Simulation summary

When CrB-type YGe (space group Cmcm) is calculated with AM05, the electronic density of states near the Fermi level (within about 0.4 eV) is 0.517 states/eV per atom.
We ran DFT (PBEsol) on NiMoAs2 (space group P63/mmc) and found that its electronic density of states near the Fermi level (within about 0.4 eV) is 0.418 states/eV per atom.